DFT results

clean GaAs(001)-β2(2×4), neutral Al atom on Ga's site, 2.55 nm² cell by HSE06-D3(BJ)//r2SCAN+rVV10 (remark: r2SCAN+rVV10 missed its lab check) => segregation energy from the sixth atomic layer to the second atomic layer (a fourfold site) (negative if favourable) 0.01 eV, segregation energy from the sixth atomic layer to the second atomic layer (a threefold site) (negative if favourable) 0.26 eV, E_seg, 6th → 4th layer (negative if favorable) 0.00 eV
bare A face of GaAs(111) reconstructed with 2×2 periodicity, neutral P atom on As's site, periodic surface cell, 1.66 nm² by ωB97M-V//r2SCAN+rVV10 (remark: r2SCAN+rVV10 missed its lab check) => segregation energy from the sixth atomic layer to the second atomic layer (a fourfold site) (negative if favourable) 0.13 eV, segregation energy from the sixth atomic layer to the second atomic layer (a threefold site) (negative if favourable) 0.17 eV, E_seg, 6th → 4th layer (negative if favorable) 0.04 eV